DFT results

Formula & Space group & Case & measured & Theory & Remark & Result \\
\hline
orthorhombic Cu-In compound CuIn$_4$(1 1 0) slab & Ccce & thickness t = 8.2 Å & - & DFT (LDA) & doubtful: it includes the strain energy of another functional's geometry & surface energy 0.71 J/m^2 \\
monoclinic potassium silver gold phosphide (K$_4$AgAuP$_2$) & C2/m & - & - & PBE+D3(BJ) & - & atomic volume 26.7 A^3/atom \\
BaCuNiAs2 & I-4m2 & (100) surface, 6.3 Å film & - & DFT-PBE & - & surface energy 0.74 J/m^2 \\
Al5GaN6 & P31m & - & - & DFT-PBEsol & - & E$_{form}$ -1.32 eV atom⁻¹ \\
AgSnSe2 & R-3m & neutral B interstitial, 28-atom cell & - & DFT-PBE & - & density of electronic states g(E) within roughly 0.4 eV on either side of the Fermi level 0.257 states/eV per atom \\
Pb3SSeTe & P3m1 & - & - & HSE06@PBE & - & calculated minimum direct band gap 0.943 eV \\
ZnGeN2 & R3m & Ag substituting for Zn, 14.3% Ag & - & r2SCAN+rVV10 & - & total spin magnetic moment of the cell 1.074 μ_B; maximum atom-resolved spin moment 0.165 μ_B \\
monoclinic palladium diphosphide (PdP$_2$) & C2/c & (1 0 0) slab, thickness t = 11.8 Å & bulk PdP2 (C2/c): band gap = 0.65 eV & DFT-r2SCAN & - & calculated E$_g$ 0.00 eV \\